With r2SCAN+rVV10, we obtain for a sheet of PtSSe (space group P-3m1) (4 layers) an electron affinity of 5.3 eV.

Calculations on a BaPdO3(11-20) slab (space group P63mc) (t_film = 5.7 Å) with DFT-HSE06 yield an electron affinity of 2.5 eV.

Calculations on a PbAl2TiO6(001) slab (space group C2/c) (t_film = 11.1 Å) with DFT-r2SCAN yield an electron affinity of 3.4 eV.

With HISS+SOC, we obtain for an Ag2SiTe3(010) slab (space group Cc) (t_film = 6.6 Å) an electron affinity of 5.2 eV.

Calculations on the (001) surface of CuZn2P2O8 (space group P-1) (12.3 Å film) with DFT-PBEsol yield an electron affinity of 6.4 eV.

With DFT-HSE06, we obtain for the (010) surface of LiCrGe2O6 (space group C2/c) (8.5 Å film) an electron affinity of 3.5 eV.

With WC, we obtain for the (110) surface of KNaPdSe2 (space group Cmc21) (10.7 Å film) an electron affinity of 3.5 eV.

Calculations on a NiO2F(110) slab (space group C2221) (t_film = 4.0 Å) with DFT-HSE06 (remark: doubtful) yield an electron affinity of 5.1 eV.

With DFT-PBEsol, we obtain for a 2D sheet of Pt2SSe3 (remark: doubtful) an electron affinity of 4.6 eV.

With DFT-HSE06, we obtain for a Rb2LiTiCl6(10-10) slab (space group P-3m1) (t_film = 18.1 Å) an electron affinity of 2.6 eV.

With DFT-HSE06, we obtain for a (110)-oriented slab of MgC2 (around 14 Å in thickness) an electron affinity of 3.7 eV.

Calculations on a 2D sheet of TiSn2S6 (space group P-31m) (1-layer slab) with DFT (LDA) yield an electron affinity of 6.4 eV.

With r2SCAN+rVV10, we obtain for the (110) surface of Pb4SnS5 (space group I4/m) (6.6 Å film) an electron affinity of 3.2 eV.

Calculations on a LiNbO3-type MgTiO3(11-20) slab (t_film = 7.6 Å) with r2SCAN+D3(BJ) yield an electron affinity of 3.8 eV.

With r2SCAN+D3(BJ)-ATM, we obtain for a ScAsSe(001) slab (space group Pnma) (t_film = 18.1 Å) an electron affinity of 4.6 eV.

Calculations on a 2D sheet of Hf2ZrSnS8 (space group C2/m) (1-layer slab) with DFT (LDA) yield an electron affinity of 5.8 eV.